Calculated properties

* TiRuAl₂ [F4̄3m]: LDA hole conductivity effective mass (directional harmonic mean) 0.602 m0
* ordered MgGa₁.₅Al₀.₅O₄ [R3m]: LDA (remark: doubtful: it includes the strain energy of another functional's geometry) E_f -2.54 eV atom⁻¹